Formula	Space group	Case	Method	Remark	Result
HfMoSiC3	P3m1	-	PET-OMat-S (machine-learned potential)	without LO-TO splitting	top optical phonon 785 cm-1
Cu4LiAl	C2/m	-1% uniaxial strain along [001]	HSE06	-	volume 12.5 Å³/atom
NbSiC2	P3m1	-	revTPSS	-	calculated band gap 0.00 eV
Cu6Fe2GeS8	P-4m2	-	BEEF-vdW	not the ground state	density of states within about 0.4 eV of the Fermi level 0.445 states/eV per atom; spin polarisation near the Fermi level 29.64 %; largest spin moment on one atom 2.870 μB
W2MoSe6	P-6m2	+1.5% biaxial strain in the (0001) plane, other dimensions held	evGW0@r2SCAN	-	calculated band gap 1.47 eV
Sc5Co4Si	P4/mmm	-	WC	-	density of states within about 0.2 eV of the Fermi level 0.438 states/eV per atom; largest spin moment on one atom 0.620 μB
ScCuPb	P-62m	-0.8% biaxial strain in the (10-10) plane	PET-MAD-S 1.6 (machine-learned potential)	-	energy relative to the unstrained cell 1.246 meV/atom; mean in-plane stress, positive in tension -1.199 GPa
TiMo3	Fm-3m	-	r2SCAN	-	volume 15.6 Å³/atom
Ba3Fe2GeO9	P-3m1	-	PBEsol+SOC	-	largest spin moment on one atom 3.140 μB; largest orbital moment on one atom, in size 0.019 μB
MgV2O5	Cmcm	+2.4% uniaxial strain along [001], other dimensions held	PBEsol+DMFT	-	largest lasting moment of a d shell in the paramagnet 1.022 μB; largest instantaneous moment of a d shell 1.593 μB
BaHfNb2O8	P-3m1	-	optPBE-vdW	-	energy of formation -3.21 eV/atom
Fr3CsBrCl3	Amm2	-	r2SCAN	-	onset of strong absorption (10 per μm) 5.760 eV; reflectance at 589 nm 5.925 %; refractive index at 589 nm 1.643; extinction coefficient at 589 nm 0.000; refractive index at 193 nm 2.020; extinction coefficient at 193 nm 0.324